Simulation summary

## PdCo2RuGe2 (P-6m2, no. 187)
PBEsol results
magnetic moment per atom: 0.37 Bohr magnetons per atom

## MnNi2SeO6 (R3, no. 146)
PBE+U results
magnetic moment per atom: 0.50 Bohr magnetons per atom

## MnF2 (P42/mnm), on the lattice of FeF2
LDA results
magnetic moment per atom: 0.00 Bohr magnetons per atom

## MnFe2Pd4Pt5 (Pmm2), +1% uniaxial strain along [010]
PBE results
magnetic moment per atom: 1.09 Bohr magnetons per atom